DFT results

With DD-r2SCAN, we obtain for a pair made of a substitutional scandium impurity at the hafnium site and a substitutional silicon impurity at the hafnium site in polar orthorhombic hafnium(IV) oxide in Pca21, orthorhombic (in its lowest form at each charge) (remark: not checked against measurements) an Ω_rel for q = -1 with E_F at the valence-band maximum of -1.8 Å^3, a charge-state -1 relaxation volume, Fermi level pinned to the conduction band edge of -3.6 Å^3, a change in formation energy per unit tensile biaxial strain in the (001) plane for charge state -1 with the Fermi level at the valence band maximum of 64 meV/% and a ∂E_form/∂ε for [100] uniaxial loading with free lateral relaxation, tensile strain positive, charge -1, Fermi energy at the VBM of 30 meV/%. With DD-r2SCAN, we obtain for Zn on Al's site next to Zr on Al's site in wurtzite AlN in P63mc (in its lowest form at each charge) (remark: not checked against measurements) a relaxation volume ΔV_rel of the 0 charge state of 12.0 Å^3, a slope of the defect formation energy versus biaxial strain in the (001) plane (tensile positive) for charge state 0 of -306 meV/%, a rate of change of the formation energy with uniaxial-stress tensile strain along [100], q = 0, lowest value over orientations of -110 meV/% and a rate of change of the formation energy with uniaxial-stress tensile strain along [100], q = 0, highest value over orientations of -107 meV/%.